{"compound": "Fr3TeSe", "space_group": "P-6", "method": "r2SCAN+rVV10", "E_hull [meV/atom]": 0.0, "D_calc [g/cm³]": 5.91, "E_form (SOC) [eV per atom]": -1.164}
{"compound": "Cu1 Mn1 S4 Ti1", "space_group": "Imma", "method": "r²SCAN", "avg. Bader vol. (Cu) [Å³]": 13.4, "avg. Bader vol. (Mn) [Å³]": 9.9, "avg. Bader vol. (Ti) [Å³]": 8.9, "avg. Bader vol. (S) [Å³]": 23.0}
{"compound": "Ba3Rh4Sb4", "space_group": "Immm", "method": "r2SCAN+rVV10", "total ms (with SOC) [μB per formula unit]": 0.44}
{"compound": "Ca1 Cl6 Cs1 Y1", "space_group": "P312", "method": "r2SCAN+rVV10", "average volume per atom [Å3/atom]": 35.2}
{"compound": "Rh1 Sn2 Y3", "space_group": "Pnma", "method": "r²SCAN", "formation energy per atom [eV per atom]": -0.91}
{"compound": "NiMn2Te4", "space_group": "C2/m", "method": "HSE", "calculated bandgap energy [eV]": 0.00}
{"compound": "Zr2FeP", "space_group": "P21/m", "method": "r²SCAN", "shortest Fe–P bond length [Å]": 2.35, "shortest Zr–Fe bond length [Å]": 2.67}
{"compound": "InAl11O17", "space_group": "P63/mmc", "method": "r²SCAN", "number of electrons in occupied 5s states per In atom": 1.8, "band center ε_5s − E_VBM of occupied In states [eV]": -1.21, "number of electrons in occupied 5p states per In atom": 0.4, "band center ε_5p − E_VBM of occupied In states [eV]": -3.05, "number of electrons in occupied 3p states per Al atom": 0.7, "band center ε_3p − E_VBM of occupied Al states [eV]": -5.20}
{"compound": "Ag2AtF·H2O", "space_group": "P21", "method": "r2SCAN+rVV10 shifted to the HSE06 gap", "calculated onset energy in excess of the band gap Eg [eV]": 0.03, "direct absorption edge (α = 10 μm⁻¹) [eV]": 2.59, "α_dir(589 nm) [per μm]": 4.1, "η_max of an ideal 0.5 μm thick solar cell (direct transitions only) [%]": 29.6}
{"compound": "Co5 Ni5 Pt2", "space_group": "C2/m", "method": "r²SCAN", "DOS(EF) [per eV per atom]": 0.64}
{"compound": "Cs2FeTe3", "space_group": "Cmcm", "method": "r2SCAN+rVV10", "formation energy per atom [eV per atom]": -0.75}
{"compound": "Li8 Se6 Th1", "space_group": "R-3", "method": "r²SCAN", "formation energy per atom [eV per atom]": -1.55}
{"compound": "Ba2Ir2Si2B", "space_group": "C2/m", "method": "r²SCAN", "elastic constant C46 [GPa]": -1.3}
{"compound": "NbHS2", "space_group": "R3m", "method": "r2SCAN+rVV10", "in-plane (ab) electron effective mass [m0]": 0.79, "conduction-band effective mass along c [m0]": 0.77}
{"compound": "Co6 Ni1 Pt5", "space_group": "Immm", "method": "r²SCAN", "shortest Co–Pt bond length [Å]": 2.56, "shortest Ni–Pt bond length [Å]": 2.57, "shortest Co–Ni bond length [Å]": 2.60}
{"compound": "BaS2O7", "space_group": "P-1", "method": "r2SCAN+SOC", "SOC-corrected r2SCAN band gap [eV]": 5.95}
{"compound": "In1 Pt1 Zn1", "space_group": "P-62m", "method": "r²SCAN", "number of electrons in occupied 5d states per Pt atom": 9.2, "mean energy of the filled platinum 5d states measured from the Fermi level [eV]": -3.65, "number of electrons in occupied 3d states per Zn atom": 10, "mean energy of the filled zinc 3d states measured from the Fermi level [eV]": -7.56, "number of electrons in occupied 5s states per In atom": 1.3, "mean energy of the filled indium 5s states measured from the Fermi level [eV]": -6.01}
{"compound": "LaFe5P3", "space_group": "Cmcm", "method": "r²SCAN", "formation energy per atom [eV per atom]": -0.60}
{"compound": "Cu3 Y2 Zn1", "space_group": "Fmmm", "method": "r²SCAN", "hyperbolic spectral bandwidth Δ(ħω) [eV]": 0.00, "average interband contribution to Im(ε) in the 800–2500 nm range": 40}
{"compound": "RbPbYTe3", "space_group": "P21/m", "method": "r2SCAN+rVV10", "avg. Bader vol. (Rb) [Å³]": 30.3, "avg. Bader vol. (Pb) [Å³]": 30.2, "avg. Bader vol. (Y) [Å³]": 16.5, "avg. Bader vol. (Te) [Å³]": 49.9}
{"compound": "Ni1 Pd5 S1", "space_group": "P4/mmm", "method": "r²SCAN", "fractional change in magnetic moment per fractional change in volume": 0.44, "bulk modulus B [GPa]": 161}
{"compound": "Co1 Ir3 Si2", "space_group": "Pmc21", "method": "HSE", "calculated bandgap energy [eV]": 0.00}
{"compound": "Ca1 N1 O2 Ta1", "space_group": "P21/c", "method": "r²SCAN", "electron mass parallel to the b-axis [m0]": 0.44, "effective electron mass at 10° to the a direction [m0]": 0.53, "me* at 10° from the ab-plane normal [m0]": 0.63}
{"compound": "Sr4Zn3Al", "space_group": "Pmm2", "method": "r²SCAN", "bulk modulus [GPa]": 28}